Calculated properties

vacuum-separated HfO2 (100) slab containing 6 cation planes and constructed from the nonpolar orthorhombic structure (space group Pbcn), Miller indices referred to a 4.9 × 5.7 × 5.2 Å cell, 1 H2O adsorbed per 30 Å² surface cell on each side
functional: r2SCAN+rVV10
remark: not checked against measurements
eff. coordination no., cation layer 1 from the surface, avg. of both faces: 5.2
eff. coordination no., cation layer 2 from the surface, avg. of both faces: 5.9
eff. coordination no., cation layer 3 from the surface, avg. of both faces: 5.9

free-standing (111) slab of polar orthorhombic (Pca21) ZrO2 with 5 cation layers, polar axis [001], coverage of 2 H2O per 46 Å² on each face, with 1 H⁺ per 46 Å² shifted from the positive face to the negative face
functional: r2SCAN+rVV10
remark: not checked against measurements
ECoN in cation layer 1 (numbered from the positive face of the polarization): 6.5
ECoN in cation layer 2 (numbered from the positive face of the polarization): 6.7
ECoN in cation layer 3 (numbered from the positive face of the polarization): 6.8
ECoN in cation layer 4 (numbered from the positive face of the polarization): 6.7
ECoN in cation layer 5 (numbered from the positive face of the polarization): 6.5